CaMgB₈ [Pmn2₁] | r2SCAN | mixing enthalpy with respect to Pnma MgB₄ and Pnma CaB₄ 22.61 meV/atom